Computed values

When the (100) tetragonal AuCu2SiS4 surface (space group I-42m, #121) (13.4 Å thick film) is calculated with HSE, the workfunction is 6.6 eV.

When the (010) monoclinic La4Br5Cl surface (space group C2/m, #12) (8.0 Å thick film) is calculated with GGA-PBEsol, the workfunction is 2.6 eV.

We ran HISS on a (010) film of Co2Pt2NiAl (about 7 Å thick (on the ordered crystal's own axes)) (remark: doubtful) and found that its workfunction is 4.7 eV.

When a (10-10) film of CoNiGe (about 11 Å thick (on the ordered crystal's own axes), with Ir for the outermost Co) is calculated with BEEF-vdW (remark: doubtful), the workfunction is 5.3 eV.

We ran r²SCAN on the (110) surface of RuPt2Ni2Al5 (space group P4mm) (6.4 Å film) and found that its workfunction is 4.8 eV.

When a sheet of monoclinic HfZrTiTe6 (space group Cm, #8) (1L) is calculated with TASK, the workfunction is 4.7 eV.

When the (111) surface of TaH2 (space group Fm-3m) (5.2 Å film) is calculated with HSE, the workfunction is 4.2 eV.

When the (010) orthorhombic TaW3 surface (space group Immm, #71) (6.7 Å thick film) is calculated with r²SCAN, the workfunction is 4.9 eV.